Calculated properties

MgZrTe2 (space group P63/mmc); r²SCAN; formation energy: -0.94 eV per atom
ZrPtSe2Te2 (space group P-3m1); r²SCAN (remark: doubtful: it includes the strain energy of another functional's geometry); formation energy: -0.99 eV per atom
Pb$_{2}$ZrSnO$_{6}$ (space group #123); HSE06; formation energy: -1.97 eV per atom
xenon difluoride (XeF$_{2}$) (space group #139); SevenNet-0+D3(BJ) (machine-learned potential); formation energy: -0.52 eV per atom; vs measured: formation enthalpy -162.8 kJ/mol (solid, 298.15 K)
C$_{16}$H$_{12}$N$_{8}$Se$_{2}$ (space group #2); r²SCAN+D3(BJ); formation energy: 0.09 eV per atom
PbSnZn2Te4 (space group R3m); PBEsol; formation energy: -0.23 eV per atom
Nb$_{4}$VRh$_{5}$ (space group #123); PET-OMat-S (machine-learned potential); formation energy: -0.39 eV per atom
Zn$_{3}$Ge (space group #194); PET-OMat-S (machine-learned potential); formation energy: 0.13 eV per atom
ZrW$_{2}$SeS$_{5}$ (space group #8); OFR2 (remark: doubtful: it includes the strain energy of another functional's geometry); formation energy: -0.91 eV per atom
FeGaAl (space group #107); LDA (remark: doubtful: it includes the strain energy of another functional's geometry); formation energy: -0.30 eV per atom
CoFe$_{7}$B$_{4}$ (space group #38); PBEsol; formation energy: -0.37 eV per atom
Pb$_{3}$Hg$_{2}$S$_{4}$Te (space group #160); r²SCAN; formation energy: -0.38 eV per atom